Simulation summary

DFT (PBEsol) run on In₄PAsBi₂ (Amm2, no. 38) finished: mean atomic volume = 32 Å³/atom
mBEEF run on BaMnCO₃F₂ (P6₃/m, no. 176) finished: maximum local spin moment = 4.592 μB
HSE06+BSE run on YGa2ScN4 (Pmm2) finished: reflectance at 589 nm = 19.93 %, optical constant n at 589 nm = 2.613
r2SCAN meta-GGA run on In6P2As3Sb (C2) finished: calculated maximum gap around the Fermi energy = 0.246 eV, calculated energy gap between occupied and unoccupied states = 0.246 eV